Formula  Theory  Remark  Result
a single Ag adatom on one layer of pseudomorphic Ag on W(110)  r²SCAN+rVV10  not checked against measurements; the clean slab's structure differs between functionals; the added element's arrangement is assumed  hopping diffusion barrier in the easiest direction 0.235 eV
single adatom of Cu on Mo(110) with one quarter of its top-layer sites taken by Ir  r²SCAN+rVV10  not checked against measurements; the added element's arrangement is assumed  hopping diffusion barrier in the easiest direction 0.462 eV
isolated Pd atom on a single MoS2 layer  HSE06//r²SCAN+rVV10  the same calculation in r2SCAN+rVV10 missed its lab check on barriers  hopping diffusion barrier in the easiest direction 0.340 eV
a single Ru adatom on Cu(100) with Pd in a quarter of its top layer  RPBE  not checked against measurements; the added element's arrangement is assumed  hopping diffusion barrier in the easiest direction 0.807 eV; barrier for exchange with a surface atom 0.595 eV
adsorbed Mo monomer on compressively strained Ir(111) (3%, biaxial)  r²SCAN+rVV10  not checked against measurements  hopping diffusion barrier in the easiest direction 0.465 eV
a single Cu adatom on Ru(0001) with a quarter monolayer of C  PBEsol  not checked against measurements; the added element's arrangement is assumed  hopping diffusion barrier in the easiest direction 0.307 eV
single In_ad on Si(111) with all top-layer Si atoms singly H-terminated  rev-vdW-DF2  the same calculation in r2SCAN+rVV10 missed its lab check on barriers; a lower site between the capping atoms may have been missed  hopping diffusion barrier in the easiest direction 0.077 eV
Si/β-Si3N4(0001) (single adatom, clean surface)  PBEsol  the same calculation in r2SCAN+rVV10 missed its lab check on barriers; the adatom is metastable, as it's lower once it enters or rearranges the surface; it may sink or react before it hops; the surface is metastable, as it has a lower form  hopping diffusion barrier in the easiest direction 1.284 eV
single adatom of Mo on Ta(110) with one quarter of its top-layer sites taken by Cr  r²SCAN+rVV10  not checked against measurements; the added element's arrangement is assumed  hopping diffusion barrier in the easiest direction 1.423 eV; barrier for exchange with a surface atom 1.153 eV
Si/θ-TaN(0001) (single adatom, clean Ta-terminated surface)  rev-vdW-DF2  the same calculation in r2SCAN+rVV10 missed its lab check on barriers  hopping diffusion barrier in the easiest direction 0.421 eV
a single Cu adatom on Co(0001) with a quarter monolayer of I  RPBE  not checked against measurements; a lower route may have been missed; the added element's arrangement is assumed  hopping diffusion barrier in the easiest direction 0.362 eV
a single Al adatom on Al(111) with In in a quarter of its top layer  PBEsol  not checked against measurements; the added element's arrangement is assumed  hopping diffusion barrier in the easiest direction 0.450 eV; barrier for exchange with a surface atom 0.548 eV
isolated Au atom on a single WSe2 layer  rev-vdW-DF2  the same calculation in r2SCAN+rVV10 missed its lab check on barriers  hopping diffusion barrier in the easiest direction 0.048 eV
adsorbed Au monomer on clean NiSi(010) (Miller indices referred to the Pnma cell with shortest edge b)  r²SCAN+rVV10  this method missed its lab check on barriers; the thin slab distorts; the surface is metastable, as it has a lower form  hopping diffusion barrier in the easiest direction 0.160 eV
a single Pd adatom on graphene  PBEsol  the same calculation in r2SCAN+rVV10 missed its lab check on barriers  hopping diffusion barrier in the easiest direction 0.043 eV
a single Rh adatom on TiN(111), with a full layer of O in the places of the next N  rev-vdW-DF2  the same calculation in r2SCAN+rVV10 missed its lab check on barriers; an idealized termination  hopping diffusion barrier in the easiest direction 0.367 eV